Computed values

monoclinic NiPdGe2 [P2_1/m], at 3 GPa
functional: PBEsol
cell volume per atom: 14.2 Å³/atom